Calculated properties

InGaZnO4 with an amorphous structure, H atom (neighbours Ga at 1.59 Å (which has 3 O), Zn at 2.18 Å (4 O); nearest O at 2.60 and 2.64 Å) at an O vacancy holding two H (charge 0; as two H on metals; the missing O was bonded to 1 In, 1 Ga and 1 Zn; nearest metals Ga at 1.9 Å, Zn at 2.3 Å, In at 2.5 Å, Ga at 2.8 Å and Ga at 3.1 Å) by r²SCAN (remark: such values missed their lab check, which had only other elements; a learned potential made the glass; includes a lasting rearrangement of the glass) → ²H quadrupolar coupling constant (C_Q) 0.068 MHz, quadrupole asymmetry parameter η 0.16